With HSE06, we obtain for LaZr2CoIr in Cmcm a volume per atom of 21 A^3/atom.
With PBEsol, we obtain for MoTi4Nb in #156 a lowest zone-center optical phonon frequency (negative if imaginary) of 73.93 1/cm.
Calculations on Al2MgSe4 in #121 (+3% biaxial strain in the (001) plane, other dimensions held) with DD-r²SCANH yield a computed direct band gap of 3.628 eV.
Calculations on Ga2LiGe in #123 with HSE06 yield a density of electronic states g(E) within roughly 0.2 eV on either side of the Fermi level of 0.291 states/eV per atom.
With r2SCAN, we obtain for ZrSi4C5 in I-4 a volume per atom of 11 A^3/atom.
With r²SCAN+rVV10, we obtain for 2H-molybdenum(IV) telluride in #194 an a of 3.546 Å, a c-axis lattice parameter of 14.21 Å, a ρ of 7.539 g/cm^3, an average nearest-neighbor distance of 2.724 Å, a shortest Te–neighbor distance in the first coordination shell of 2.724 Å and a longest Te–X distance (X = first-shell neighbor) of 2.724 Å. Experimentally, it has a = 3.51, c = 14 Å (C7) and a density of 7.7 g/cm³.
With HSE06, we obtain for Ir2Mn in #65 a density of electronic states g(E) within roughly 0.2 eV on either side of the Fermi level of 0.700 states/eV per atom, a spin polarization around the Fermi energy of 30.55 % and a maximum local spin moment of 4.070 μB.
Calculations on Pd2TaP2 in #164 with LDA yield a density of electronic states g(E) within roughly 0.2 eV on either side of the Fermi level of 0.498 states/eV per atom.
Calculations on L12 Ru3Nb with MS2 yield a volume per atom of 14 A^3/atom.
With HSE06, we obtain for Ag2BC2 in #139 (on the lattice of Mg2BC2) (remark: without LO-TO splitting) a maximum zone-center phonon frequency (no LO-TO splitting) of 1603 1/cm.
Calculations on Al4RhMo3 in #65 with PET-OMat-S (machine-learned potential) (remark: without LO-TO splitting) yield a maximum zone-center phonon frequency (no LO-TO splitting) of 369 1/cm.
With PBEsol+D3, we obtain for BaSrNI in #186 (remark: doubtful: it includes the strain energy of another functional's geometry) a ΔE_f of -1.6 eV atom⁻¹.
Calculations on Li3YSc2S3Te3 in P31m (+1.6% biaxial strain in the (10-10) plane, other dimensions held) with r2SCAN yield a lowest zone-center optical phonon frequency (negative if imaginary) of 70.39 1/cm.
With r2SCAN, we obtain for ordered In0.5Ga2.5BSb4 in #160 (remark: without LO-TO splitting) a maximum zone-center phonon frequency (no LO-TO splitting) of 548 1/cm.
Calculations on Fe2BiNbO6 in R3 with HSE06 yield a net magnetization of 0.8 μB per atom.
Calculations on InGaPAs in P3m1 with r2SCAN yield a computed E_gap of 0.7 eV.
With MACE-MPA-0 (machine-learned potential), we obtain for YSc2In3Se6 in C2/m an isotropic aggregate V_S of 2.124 km s⁻¹ and a Debye temperature from elastic wave velocities of 233.4 K.
With r2SCAN, we obtain for ordered Cd0.6Hg0.4Se in #160 a volume per atom of 29 A^3/atom.
With r2SCAN, we obtain for InZnSr4 in #123 (-1.2% uniaxial strain along [001]) an a of 4.023 Å, a c-axis lattice parameter of 14.39 Å, a ρ of 3.782 g/cm^3, an average nearest-neighbor distance of 3.430 Å, a shortest Zn–neighbor distance in the first coordination shell of 3.382 Å and a longest Zn–X distance (X = first-shell neighbor) of 3.382 Å.
With MACE-MPA-0 (machine-learned potential), we obtain for Mg2Hf3Cu in P4/mmm a ΔE_f of 0.1 eV atom⁻¹.
Calculations on rocksalt lithium fluoride (-0.8% biaxial strain in the (110) plane) with WC yield a computed E_gap of 9.2 eV. In experiments on unstrained LiF (Fm-3m), the band gap is 13.7 eV (single crystal, direct).
With MACE-MPA-0+D3(BJ) (machine-learned potential), we obtain for MgHg6S2Se5 in #160 an elastic tensor component C44 of 9.08 GPa, a Poisson's ratio (Voigt–Reuss–Hill average) of 0.391, a polycrystalline longitudinal sound velocity of 2.956 km s⁻¹, an isotropic aggregate V_S of 1.251 km s⁻¹ and a Debye temperature from elastic wave velocities of 138.5 K.
With r²SCANh, we obtain for InMnAgTe3 in #1 (-3% biaxial strain in the (100) plane) a computed E_gap of 1.4 eV.
With r2SCAN, we obtain for ScLu3N2O3 in #8 an average electron effective mass of 0.81 m_0.
Calculations on lanthanum disulphide in #14 (on the lattice of LaSe2) with r2SCAN yield an average nearest-neighbor distance of 2.687 Å and a S-site bond distance averaged over the first neighbor shell of 2.958 Å.
Calculations on Al2Se2Te in #109 (at 4 GPa) with DD-r²SCANH yield a computed E_gap of 3.5 eV.
With HSE06, we obtain for zinc metagermanate in #12 (on the lattice of ZnSnO3) a computed direct band gap of 2.538 eV.
Calculations on TaCrSrBaO6 in #216 (at 2 GPa) with HSE12 (remark: not the ground state) yield a volume per atom of 12 A^3/atom.
With r2SCAN, we obtain for La2YC3O9F3 in Amm2 a Γ-point frequency of the computational cell's topmost phonon branch of 1476 1/cm.
Calculations on ZrGd3O in #115 with HSE06 yield an elastic tensor component C33 of 118.7 GPa, an elastic tensor component C44 of 52.73 GPa, a maximum local spin moment of 7.146 μB, a Poisson's ratio (Voigt–Reuss–Hill average) of 0.270, a polycrystalline longitudinal sound velocity of 3.718 km s⁻¹ and an isotropic aggregate V_S of 2.088 km s⁻¹.
With r2SCAN, we obtain for MoRb2O2S2 in #15 a ΔE_f of -1.7 eV atom⁻¹.
Calculations on ordered Ta0.8Nb0.2 in #166 with MACE-MPA-0 (machine-learned potential) yield an elastic tensor component C44 of 33.88 GPa, a Poisson's ratio (Voigt–Reuss–Hill average) of 0.421, a polycrystalline longitudinal sound velocity of 3.962 km s⁻¹, an isotropic aggregate V_S of 1.461 km s⁻¹ and a Debye temperature from elastic wave velocities of 187.4 K.